[ωB97X-V] transition state of the gas-phase reaction MoOF4 + SiF(OSiH3)3 → Mo(OSi(OSiH3)3)F5, singlet path; second reactant: a molecular model of a fluoride; surface modeled: silica: Si-F distance (breaking bond) = 1.90 Å, Si-F Mayer bond order (breaking bond) = 0.51, Mo-F distance (forming bond) = 2.09 Å, Mo-F Mayer bond order (forming bond) = 0.38, Si-O distance (forming bond) = 1.92 Å, Si-O Mayer bond order (forming bond) = 0.56
[r²SCAN+rVV10] single O₂ molecule on pristine unsupported hexagonal BL SiO₂ (remark: r2SCAN+rVV10 missed its lab check on the few such cases measured): energy relative to the free gas (at the transition state for passing through) = 0.268 eV, adsorption energy (in its physisorption well, negative if bound) = -0.131 eV, energy relative to the free gas (in its well within the opening) = -0.239 eV, barrier to pass through the sheet from its physisorption well = 0.40 eV, barrier from its well within the opening to the highest point of its way through = 0.51 eV
[r²SCAN+rVV10] bare Mo(110), C atom (bonded to H and 2 C, and to 3 Mo of the surface) of intact adsorbed Pt(MeCp)Me3, coverage 0.89 per nm² (remark: partly dissociated, with a bond stretched by over 18%): bond length C-H = 1.14 Å, shortest bond length C-C = 1.45 Å, longest bond length C-C = 1.46 Å, shortest bond length C-Mo (to the surface) = 2.29 Å, longest bond length C-Mo (to the surface) = 2.66 Å, height above the adsorbate-free surface's top heavy atom = 1.9 Å
[RPBE//r²SCAN+rVV10] O-terminated TiN(111) with 1 ML O on the sites of the next N layer and H on 1/3 of the O atoms, H2 adsorbed, slab cell with a surface area of 0.93 nm² (remark: not checked against measurements): molecular adsorption energy (negative if bound) = 0.00 eV
[r²SCAN + T-matrix and Boltzmann transport] indium gallium zinc oxide (space group R3m), O vacancy, ordered structure, O site coordinated by 1 Ga and 3 Zn, +2 charge state, electron-phonon scattering neglected, defect concentration 1×10²⁰ cm⁻³, directionally averaged (remark: this method missed its lab check on dopants that give free carriers; the defect's scattering is probably a little low; the real, disordered material conducts heat much less well; a lower structure may have been missed; this charge state may not be the stable one): lattice thermal conductivity at 200 K = 28.7 W/(m K), lattice thermal conductivity at 400 K = 13.7 W/(m K), lattice thermal conductivity at 600 K = 9.19 W/(m K)
[r²SCAN+rVV10] a free-standing (110) film of 6 cation layers cut from tetragonal (P42/nmc) HfO2, indexed on a 3.6 × 3.6 × 5.2 Å cell, with 2 HCl taken up on each face per 26 Å² cell (remark: the same calculation in HSE06 missed its lab check; it may have no barrier to the lower form; sensitive to the arrangement of H; only metastable; the k-mesh can miss a band edge): ionisation energy (from the bulk band edge, mean of both faces) = 8.91 eV
[PBEsol ΔSCF on r²SCAN+rVV10 geometries] O-precovered Ru(0001) (0.25 ML, hcp sites, 2×2), Cl atom (bonded to 3 Ru of the surface) of reacted WOCl4 (split into Cl3OW (on O and Ru) and Cl (on Ru)), areal coverage of 0.99 per square nanometer (remark: not checked against measurements; other products may be lower): core-level Cl 2p3/2 binding-energy shift (relative to Cl bonded to W in gaseous WOCl4, after adding the adsorbate-free surface's work function) = -2.13 eV
[r²SCAN] the Σ83 (735)[11-2] symmetric tilt grain boundary in diamond-cubic Si: shortest Si-Si distance = 2.28 Å
[LAK + Boltzmann transport with a constant mean free path] LuCoGa5 (space group P4/mmm), r2SCAN structure (remark: the same calculation in r2SCAN missed its lab check; the mean Hall coefficient's sign depends on the scattering that is assumed): ordinary weak-field Hall coefficient at 295 K (negative if electron-like) (field along a) = 2.39 ×10⁻¹⁰ m³/C, ordinary weak-field Hall coefficient at 295 K (negative if electron-like) (field along c) = -1.80 ×10⁻¹⁰ m³/C, ordinary weak-field Hall coefficient at 295 K (negative if electron-like) (averaged over directions) = 0.990 ×10⁻¹⁰ m³/C
[optB88-vdW//rev-vdW-DF2] reaction Ru(EtCp)(dmpd)(g) → Ru(s) + 9 C(s) + 5 CH4(g), dmpd: 2,4-dimethylpentadienyl (remark: this method missed its lab check, putting depositions too far uphill): electronic reaction energy = -5.42 eV, reaction free energy with each gas at 1 bar (200 °C) = -8.07 eV, reaction free energy with each gas at 1 bar (300 °C) = -8.56 eV, reaction free energy with each gas at 1 bar (400 °C) = -9.03 eV
[HSE06] cubic boron arsenide, hydrogen interstitial (remark: not checked against measurements): zero phonon line (hole capture at charge -1) = 0.97 eV, relaxation energy (hole capture at charge -1) = 0.56 eV
[RPBE//rev-vdW-DF2] F adlayer on the Al-terminated Al₃Ti(110) surface, lateral cell area: 1.4 nm² (remark: not checked against measurements; the surface itself rearranges): mean formation energy per adsorbate (12.9 per nm², against F2(g)) = -4.10 eV, mean formation energy per adsorbate (17.1 per nm², against F2(g)) = -4.00 eV
[ωB97X-D3(BJ)] gaseous Mo(CO)4(N2), name: tetracarbonyl(dinitrogen)molybdenum: Hirshfeld charge on the Mo atom = 0.31 e, least positive Hirshfeld charge on one carbonyl ligand = -0.14 e, most positive Hirshfeld charge on one carbonyl ligand = -0.06 e, Hirshfeld charge on the dinitrogen ligand = 0.06 e
[r²SCAN+rVV10] substrate-free film of 5 cation layers cut parallel to (10-10) from a wurtzite-type GaN crystal (P63mc), clean slab (remark: the same calculation in HSE06 missed its lab check; the k-mesh can miss a band edge): ionisation energy (from the bulk band edge, mean of both faces) = 6.06 eV
[r²SCAN + T-matrix and Boltzmann transport] wurtzite zinc oxide, hydrogen interstitial, charge state +1, free-carrier scattering neglected, defect concentration 1 × 10²⁰ cm⁻³, directionally averaged (remark: this method missed its lab check on dopants that give free carriers; the defect's scattering is probably a little low; rough, as an atom is too loosely held to be harmonic): lattice thermal conductivity at 300 K (free paths limited by boundaries to 20 nm) = 8.94 W/(m K), lattice thermal conductivity at 300 K (free paths limited by boundaries to 100 nm) = 15.1 W/(m K), lattice thermal conductivity at 300 K (free paths limited by boundaries to 1000 nm) = 21.3 W/(m K)
[r²SCAN-D4//ωB97X-D3(BJ)] the gas-phase dissociation SnCl3(OH) → SnCl3 + OH (remark: not checked against measurements): bond dissociation energy at 0 K = 3.43 eV